DFT results

| Compound | Space group | System | Functional | Remark | Result |
|---|---|---|---|---|---|
| orthorhombic YInO₃ | - | - | HSE06 hybrid DFT | - | computed smallest direct gap 4.301 eV |
| (001) orthorhombic CaRuO₃ surface | Pnma, #62 | film 10.6 angstroms in thickness | r2SCAN meta-GGA | - | work function 4.23 eV |
| (112̄0) rhombohedral ordered MgSe₀.₅Te₀.₅ surface | R3̄m, #166 | film 10.0 angstroms in thickness | TASK | - | electron affinity 2.39 eV |
| CsHgAlF6 | P312 | neutral F vacancy, 27-atom cell, from the pure elements | DFT (PBEsol) | - | defect formation energy 3.76 eV |
| (112̄0) rhombohedral Cs₂K₂HgSb₂ surface | R3̄m, #166 | film 6.1 angstroms in thickness | TM | doubtful: it includes the strain energy of another functional's geometry | surface energy 0.20 J/m2 |
| Ti3V2N4 | C2/m | (001) surface, 12.4 Å film | r2SCAN meta-GGA | - | mean distance to the nearest neighbour 1.986 Å; distance between the film's outermost nuclei 10.65 Å; shortest distance between two atoms 1.880 Å |
| PtNi2CuAl4 | P4mm | - | r2SCAN meta-GGA | - | lattice constant a 2.951 Å; lattice constant c 11.66 Å |
| corundum-type Ti₂O₃ | - | lithium replacing titanium, substitution level 1/16 | GFN1-xTB (tight binding) | - | density of states within about 0.4 eV of the Fermi level 1.649 states/eV per atom |